Computed values

MgSnN2 in P3m1 by DFT (PBE) → softest optical mode frequency at q = 0 (negative if unstable) 128.6 cm^-1
BaGeCO in R3m by DFT (r2SCAN) (remark: doubtful: it includes the strain energy of another functional's geometry) → heat of formation 0.3 eV atom⁻¹